Calculated properties

* Sr2CdBiSb (Cmc21), 121Sb Mössbauer spectrum: r2SCAN+rVV10 isomer shift against InSb (Sb) 1.00 mm/s, quadrupole coupling (Sb) -7.35 mm/s, field gradient Vzz (Sb) 16.8 ×10²¹ V/m², field gradient's asymmetry (Sb) 0.77
* La$_6$Mg$_5$Sb (Cmmm), 121Sb Mössbauer spectrum: r²SCAN isomer shift against InSb (Sb) 1.01 mm/s, quadrupole coupling (Sb) 1.74 mm/s, field gradient Vzz (Sb) -3.97 ×10²¹ V/m², field gradient's asymmetry (Sb) 0.92
* YAu2Sb (I4/mmm), 121Sb Mössbauer spectrum: r²SCAN isomer shift against InSb (Sb) -1.70 mm/s, quadrupole coupling (Sb) -17.13 mm/s, field gradient Vzz (Sb) 39.1 ×10²¹ V/m², field gradient's asymmetry (Sb) 0.00
* Ag$_2$ZnSbS$_4$ (I$\bar{4}$), 121Sb Mössbauer spectrum: r²SCAN isomer shift against InSb (Sb) -4.76 mm/s, quadrupole coupling (Sb) 0.51 mm/s, field gradient Vzz (Sb) -1.16 ×10²¹ V/m², field gradient's asymmetry (Sb) 0.00